Computed values

formula & space group & functional & volume [Å³ per atom] \\
\hline
Al$_{5}$P$_{3}$As$_{2}$ & R3m & GFN1-xTB (tight binding) & 21.5 \\